Simulation summary

a-InGaZnO4 obtained at a quenching rate of 270 K ps⁻¹, Zn atom (bonded to 4 O; 3.93 Å from the defect) (the higher in coupling of 2 such) at an O vacancy holding one H (charge +1; as H on metal; the missing O was bonded to 1 In, 1 Ga and 2 Zn; nearest metals Zn at 1.6 Å, In at 2.2 Å, Zn at 2.6 Å, Ga at 3.1 Å and In at 3.4 Å) by HSE06 on r2SCAN geometries (remark: such values missed their lab check; a learned potential made the glass; includes a lasting rearrangement of the glass) => ⁶⁷Zn C_Q 33.8 MHz
isolated Nb atom on defective free-standing ML 1T-PtSe2 (one V_Se, upper Se sublayer) by RPBE on r2SCAN+rVV10 geometries (remark: the same calculation in r2SCAN+rVV10 missed its lab check; a lower state that displaces an atom of the sheet isn't counted) => binding energy at the most stable site, relative to the free atom (positive = bound) 5.34 eV
the 180° domain wall on (10-10) in wurtzite Zn0.833Ca0.167O, the zigzag inversion boundary IDB*, one random arrangement of 216 sites by LDA on r2SCAN+rVV10 geometries (remark: not checked against measurements) => domain wall energy per unit area 149 mJ/m²
non-crystalline In–Ga–Zn oxide with [In]:[Ga]:[Zn] = 1:2:1, Zn atom (bonded to 4 O; 3.49 Å from the defect) at interstitial H (charge +1; as a hydroxyl; nearest metals Ga at 2.4 Å, Ga at 2.4 Å, Ga at 2.7 Å, Ga at 2.8 Å and Ga at 3.2 Å) by HSE06 on r2SCAN geometries (remark: such values missed their lab check; a learned potential made the glass; includes a lasting rearrangement of the glass) => ⁶⁷Zn C_Q 27.9 MHz
ZrO2 (polar orthorhombic, Pca2_1) co-doped with La on 6.25% and Ge on 3.12% of cation sites, with charge-compensating vacancies on 1.56% of the O sublattice, stress-free, one quasi-random Zr29La2GeO63 cell, uniform polarization reversal through the tetragonal structure by DFT-PBEsol (remark: not checked against measurements) => energy difference between the reversed and initial states at fixed dopant positions 17.0 meV per formula unit, half of the polarisation reversal 2P_s along the c-axis 43.2 μC/cm²
the gas-phase dissociative ionization e⁻ + BH2(NCO) → BH(NCO) + H⁺ + 2 e⁻ by PBE0-D3(BJ)//ωB97X-D3(BJ) (remark: not checked against measurements) => thermodynamic threshold (T = 0 K) 17.80 eV
splitting of the Si–Si linkage of SiH3-SiH3 (a cluster representing silicon) by HCl dissolved in water, 3 further explicit waters, etchant at 1 mol/L, its parts already together, direct path with no adduct by LC-ωPBE-D3(BJ)/SMD//B3LYP-D4 (remark: this method missed its lab check; the change with temperature is unreliable) => decadic logarithm of the Eyring–Polanyi rate per bond in s⁻¹ at 80 °C with the pre-formed etchant complex at 1 mol dm⁻³ -8.9
aqueous reaction H3PO4 + Y(OH)2(OYF(OH)(H2O))(H2O) → YF(OH)(OP(O)(OH)2)(H2O) + Y(OH)3(H2O), undissociated molecules at 1 mol/L in pure water, no explicit solvent by r2SCAN-D4/SMD//B3LYP-D4 (remark: checked against only a few measurements) => free-energy change ΔG from reactants to products at 25 °C -30.5 kJ/mol
bare Cu(111), N atom (bonded to H, C and N) of intact adsorbed 1,2,4-triazole, coverage 1.14 per nm² by RPBE ΔSCF on r2SCAN+rVV10 geometries (remark: its lab check passed, but had no case like this) => N 1s binding energy (referenced to the Fermi level, calibrated to one measured line) 401.30 eV
clean ruthenium (0001) surface, bis(ethylcyclopentadienyl)ruthenium adsorbed on a full inhibitor layer of benzaldehyde (bound by benzaldehyde → C7H5O* + ½ H2; 2.5 per nm²), 1.57 nm² cell by r2SCAN+rVV10 (remark: not checked against measurements) => adsorption energy for molecular (undissociated) adsorption, negative if favourable -1.03 eV
wurtzite ZnO with Be on 25% of the cation sites, (0001) film at +1% biaxial strain, one quasi-random Zn36Be12O48 cell by DFT-r2SCAN (remark: not checked against measurements) => static relative permittivity εr normal to c at constant strain 9.00, c-axis static dielectric constant, strain-clamped 10.04
CoAl (cobalt aluminide) in Pm-3m, no. 221, in tension along [111], other stresses relaxed by DFT-r2SCAN (remark: run without spin, though a magnetic state lies lower at the highest stress) => lateral strain normal to both the tensile axis and [1-10] at 15% elongation -2.6 %, lateral strain normal to both the tensile axis and [1-10] at 17.5% elongation -3.1 %, lateral strain normal to both the tensile axis and [1-10] at 20% elongation -3.5 %, lateral strain normal to both the tensile axis and [1-10] at 22.5% elongation -4.0 %, lateral strain normal to both the tensile axis and [1-10] at 25% elongation -4.4 %, lateral strain normal to both the tensile axis and [1-10] at 27.5% elongation -4.8 %
Co(0001) with 1.2 Cl per nm² on its terrace, etch step *CoCl2 + *Cl → CoCl3(g) (the Co is an adatom, and takes Cl from the terrace), 0.84 nm² cell by r2SCAN+rVV10 (remark: not checked against measurements) => E_rxn to the adsorbed product state 0.06 eV
bare WC(0001), ending in W, reaction MoCl5 → MoCl4* + Cl*, 0.88 nm² cell, gas at 10 Pa by transition-state theory on r2SCAN+rVV10 (remark: this method missed its lab check on sticking probabilities; a lower, reacted state exists; an upper limit; no saddle was found) => log10 of the reaction probability per surface collision at 250 °C 0.0
gas-phase dissociative ionization e⁻ + HNEtMe → C2H5⁺ + NHMe + 2 e⁻, parent molecule: ethylmethylamine by B2GP-PLYP-D3(BJ)//ωB97X-D3(BJ) (remark: this method's mean absolute error is over its lab check's limit) => thermodynamic threshold (T = 0 K) 11.44 eV
gas-phase reaction Ge(mmp)2 → Ge(mmp) + mmp, mmp: 1-methoxy-2-methyl-2-propoxo by PBE0-D3(BJ) => shortest Ge–O bond distance to the departing ligand in the reactant 1.854 angstrom, longest germanium-oxygen distance to the departing ligand in the reactant 2.357 angstrom, total Mayer-Wiberg bond order to the leaving ligand 0.95, Bader fragment charge of the leaving ligand before dissociation -0.66 e, ΔE_elec for dissociation into unrelaxed fragments 412 kJ/mol
reaction of CH3C(O)OOH with Si(OH)3(SiH2OH) in water to give CH3COOH and Si(OH)3(OSiH2OH), undissociated molecules at 1 mol/L in pure water, no explicit solvent by PBE0-D3(BJ)/SMD//B3LYP-D4 (remark: checked against only a few measurements) => free-energy change ΔG from reactants to products at 25 °C -558.0 kJ/mol
elementary step Ta(CH3O)2(ad) → Ta(CH3O)(ad) + CH3O(ad) on ε-TaN(10-11) terminated by N atoms by rev-vdW-DF2 => Ta-O bond length in the transition state (breaking bond) 3.16 angstrom, transition-state imaginary-mode wavenumber with immobile slab atoms, sign dropped 125 cm-1, q_ads(TS), net Bader charge 0.28 e, ZPE difference between transition state and initial state -0.04 eV
5-layer stack of WSe2 in AbA CaC AbA BaB AcA stacking, sites lettered from the bottom, anions in capitals by optB86b-vdW (remark: not checked against measurements) => valence band maximum with respect to the top-surface vacuum level -5.109 eV, conduction-band minimum (CBM) measured from the upper-surface vacuum level -4.036 eV
tetragonal lead titanate, Si in an interstitial position by DFT-r2SCAN => distance between Si and its nearest neighbor O in the +4 charge state 1.68 angstrom
Ta–O bond scission in TaO(OH)2-OTaO(OH)2, a molecular model of Ta2O5, via acidic hydrolysis with H3O⁺ in water, 4 further explicit waters, etchant at 1 mol/L, hydrolysis by LC-ωPBE-D3(BJ)/SMD//B3LYP-D4 (remark: this method missed its lab check; the metal has fewer neighbors than in many solids, so may react far more easily than its film; the metal may hold too few waters; ωB97M-V's barriers on metals are below measured ones; forms with a further bridge, which can be much lower, were left out) => ΔG‡ at 25 °C (maximum rise in G from the reactants or any prior minimum) 70.4 kJ/mol, common logarithm of the transition-state theory (TST) rate per bond per second in 1 molar etchant at 25 °C 0.5
isolated system of one neutral calcium atom and one neutral gold atom, lowest electronic state found, spin-unrestricted by scalar-relativistic r2SCAN => expectation value of S² at a separation of 2.2 Å 0.75
isolated system of one neutral vanadium atom and one neutral arsenic atom, lowest electronic state found, spin-unrestricted by scalar-relativistic CCSD(T) (remark: unlike r2SCAN's) => number of spin-up minus spin-down electrons with the atoms 1.5 Å apart 2
bare rutile TiO2(110), etch step *OH + *OH → *O + H2O(g) (H2O forming from OH and a neighbouring OH; once the site has reacted with 2 HBr), 1.15 nm² cell by r2SCAN+rVV10 (remark: sensitive to the slab's thickness) => interatomic O-H distance in the activated complex (bond made by the reaction) 1.26 angstrom, O-H separation at the saddle point (bond broken in the reaction) 1.23 angstrom, r‡(O-Ti), shorter of two cleaved bonds 2.10 angstrom, r‡(O-Ti), longer of two cleaved bonds 2.63 angstrom, lower bound on the imaginary frequency of the first-order saddle point 1334 cm-1
non-crystalline In–Ga–Zn oxide with [In]:[Ga]:[Zn] = 3:1:2, O atom (bonded to 2 In and 1 Zn; to 3 In and 1 Zn without the defect; 2.82 Å from the defect) at an O vacancy holding one H (charge +1; as H on metal; the missing O was bonded to 3 In and 1 Zn; nearest metals Zn at 1.8 Å, In at 2.1 Å, In at 2.5 Å, In at 2.6 Å and Zn at 3.6 Å) by LAK on r2SCAN geometries (remark: such values missed their lab check; a learned potential made the glass) => ¹⁷O QCC (C_Q) 4.51 MHz
a shorted capacitor of wurtzite Al0.67Sc0.33N (0001) between Pt(111) electrodes, 8 cation planes thick, ordered alloy with zigzag chains of the rarer cation, fcc Pt strained to fit the film, abrupt single-domain model, with Si in place of all the outermost cations at its top interface, polarized away from the top interface by r2SCAN+rVV10 (remark: not checked against measurements) => top-contact Schottky barrier for electrons minus that of the stoichiometric contact -0.12 eV
alpha-quartz silica in P3221, no. 154, O self-interstitial, charge -1, spin 1/2, about C1 symmetry, nucleus: O with 2 Si at 1.70 to 1.82 Å, part of the defect and with the most spin by r2SCAN on HSE06 geometries => integrated spin magnetization in the atom's Voronoi volume 0.532 electrons
amorphous In2O3, O atom (bonded to 3 In; 3.03 Å from the defect) at an O vacancy holding two H (charge 0; as two H on metals; the missing O was bonded to 4 In; nearest metals In at 2.0 Å, In at 2.2 Å, In at 2.3 Å, In at 2.6 Å and In at 3.7 Å) by HSE06 on r2SCAN geometries (remark: such values missed their lab check; a learned potential made the glass) => ¹⁷O QCC (C_Q) 4.25 MHz
aqueous reaction HF + H9N3O2Si3 (SMILES O[Si]1(O)N[SiH2]N[SiH2]N1) → SiF(OH)2(NHSiH2NHSiH2NH2), undissociated molecules at 1 mol/L in pure water, no explicit solvent by LC-ωPBE-D3(BJ)/SMD//B3LYP-D4 (remark: checked against only a few measurements; the continuum hydrates HF too weakly) => free-energy change ΔG from reactants to products at 25 °C -65.5 kJ/mol
amorphous gallium zinc oxide (Ga:Zn = 1:1 in atomic ratio) with interstitial hydrogen, 162-atom sample no. 8 by HISS (remark: a learned potential made the glass; not checked against measurements) => (+1/-1) CTL below the CBM (minimum-energy site for each charge, hydridic H only at -1) -0.19 eV, Ec − E(+1/-1), lowest-energy site for each charge state -0.19 eV
second transition state in the aqueous cleavage of the Si-C bond of SiF3-CH3 (a cluster model of a low-k organosilicate) by F⁻, 1 further explicit water, etchant at 1 mol/L, associative path; at this point: Si-O forms by B3LYP-D4/C-PCM (remark: the vibrations don't confirm a saddle) => Si–C distance to the leaving group 1.894 angstrom, magnitude of the imaginary vibrational frequency 28 cm-1, length of the forming Si–O bond 2.434 angstrom, forming bond–leaving group bond angle 86 degrees
free-standing ZrO2 slab (parent phase: polar orthorhombic Pca21, orientation: (011), cation layers: 4), polar axis c, 1×2 cell, with 1 × (O²⁻ added on the positive face and O²⁻ taken off on the negative face) per 76 Å² cell, faces named by its polarization as cut by one-shot HSE06 on r2SCAN+rVV10 orbitals and geometries (remark: not checked against measurements) => parent-crystal ΔE vs. bulk monoclinic (P21/c) 62.4 meV per cation